SevenNet-l3i5 (machine-learned potential) predicts that Au8Ag (I4/mmm) (remark: without LO-TO splitting) has a highest-frequency Γ mode without LO–TO splitting of 127 1/cm.
MACE-MPA-0 (machine-learned potential) gives PbHg2ZnTe4 (I-4) (remark: without LO-TO splitting) a highest-frequency Γ mode without LO–TO splitting of 138 1/cm.
DFT (PBEsol) gives BaCuPO4 (I-4) (remark: without LO-TO splitting) a highest-frequency Γ mode without LO–TO splitting of 996 1/cm.
DFT (PBEsol) gives Ti2Ni4AlGa (P4/mmm) (remark: without LO-TO splitting) a highest-frequency Γ mode without LO–TO splitting of 342 1/cm.
r2SCAN meta-GGA gives Zr3GeP (Cmcm) (remark: without LO-TO splitting) a highest-frequency Γ mode without LO–TO splitting of 466 1/cm.
PET-OMAD-S (machine-learned potential) predicts that ordered Ta0.5Nb0.5Pt4 (Cmmm) (remark: without LO-TO splitting) has a highest-frequency Γ mode without LO–TO splitting of 251 1/cm.
r2SCAN meta-GGA gives Nb2In (Cmcm) (remark: without LO-TO splitting) a highest-frequency Γ mode without LO–TO splitting of 227 1/cm.
DFT-LDA gives Fe2Al (P-3m1) (remark: without LO-TO splitting) a highest-frequency Γ mode without LO–TO splitting of 348 1/cm.
DFT (PBEsol) predicts that CuAl (Pm-3m) (cell parameters taken from NiAl) (remark: without LO-TO splitting) has a highest-frequency Γ mode without LO–TO splitting of 309 1/cm.
DFT (PBEsol) gives Fe6CSi2 (P-62m) (ferromagnetically ordered) (remark: without LO-TO splitting) a highest-frequency Γ mode without LO–TO splitting of 555 1/cm.
MACE-MPA-0 (machine-learned potential) gives Sc3Ta2N5O2 (I4/mmm) (remark: without LO-TO splitting) a highest-frequency Γ mode without LO–TO splitting of 980 1/cm.
MACE-MPA-0 (machine-learned potential) predicts that Ga4Al3NP6 (R3m) (remark: without LO-TO splitting) has a highest-frequency Γ mode without LO–TO splitting of 604 1/cm.
CHGNet 0.3.0 (machine-learned potential) gives MgZn2F6 (P-31m) (remark: without LO-TO splitting) a highest-frequency Γ mode without LO–TO splitting of 458 1/cm.
DFT (PBEsol) predicts that Nb2CoZn (P4/mmm) (remark: without LO-TO splitting) has a highest-frequency Γ mode without LO–TO splitting of 220 1/cm.
DFT (PBEsol) predicts that HfMnIrRh (F-43m) (remark: without LO-TO splitting) has a highest-frequency Γ mode without LO–TO splitting of 207 1/cm.
PET-OMAD-S (machine-learned potential) predicts that ZrNbPd2Si4 (Pm) (remark: without LO-TO splitting) has a highest-frequency Γ mode without LO–TO splitting of 423 1/cm.
HSE06 hybrid DFT gives LaCu5 (F-43m) (remark: without LO-TO splitting) a highest-frequency Γ mode without LO–TO splitting of 248 1/cm.
HSE06 hybrid DFT predicts that MoAl8 (I4/mmm) (remark: without LO-TO splitting) has a highest-frequency Γ mode without LO–TO splitting of 341 1/cm.
DFT (PBEsol) gives CoRh (P4/nmm) (remark: without LO-TO splitting) a highest-frequency Γ mode without LO–TO splitting of 257 1/cm.
MACE-MPA-0 (machine-learned potential) gives Mn3FeCo2Ni6 (Pmm2) (remark: without LO-TO splitting) a highest-frequency Γ mode without LO–TO splitting of 261 1/cm.
MACE-MPA-0 (machine-learned potential) gives Sc3In5 (Cmmm) (remark: without LO-TO splitting) a highest-frequency Γ mode without LO–TO splitting of 190 1/cm.
PET-OMat-S (machine-learned potential) predicts that IrNi2Cu2Al5 (P4mm) (remark: without LO-TO splitting) has a highest-frequency Γ mode without LO–TO splitting of 385 1/cm.
MACE-MPA-0 (machine-learned potential) gives RuNiPtIn (F-43m) (remark: without LO-TO splitting) a highest-frequency Γ mode without LO–TO splitting of 180 1/cm.
DFT (PBEsol) predicts that Ra2Sr2SiGe (P-4m2) (remark: without LO-TO splitting) has a highest-frequency Γ mode without LO–TO splitting of 186 1/cm.
PET-OMat-S+D3(BJ) (machine-learned potential) predicts that HgGa2SSe3 (P1) (remark: without LO-TO splitting) has a highest-frequency Γ mode without LO–TO splitting of 327 1/cm.
DFT-LDA gives gamma-TiAl (remark: without LO-TO splitting) a highest-frequency Γ mode without LO–TO splitting of 319 1/cm.
MACE-MPA-0 (machine-learned potential) gives Ba2SnAs2 (Immm) (remark: without LO-TO splitting) a highest-frequency Γ mode without LO–TO splitting of 130 1/cm.
DFT (PBEsol) predicts that TiMn2Ga (P4/mmm) (remark: doubtful; without LO-TO splitting) has a highest-frequency Γ mode without LO–TO splitting of 297 1/cm.
PET-OMat-S (machine-learned potential) gives Nb4Sn4BiSb3 (I4mm) (remark: without LO-TO splitting) a highest-frequency Γ mode without LO–TO splitting of 242 1/cm.
DFT (PBEsol) gives Cs2NaYbI6 (Fm-3m) (remark: without LO-TO splitting) a highest-frequency Γ mode without LO–TO splitting of 156 1/cm.
rVV10 gives C6H12N2S4 (P-1) (remark: without LO-TO splitting) a highest-frequency Γ mode without LO–TO splitting of 3115 1/cm.
DFT (PBEsol) gives ordered Hf0.5Zr0.5O2 (P-4m2) (-1.2% equibiaxial strain in (001)) (remark: without LO-TO splitting) a highest-frequency Γ mode without LO–TO splitting of 681 1/cm.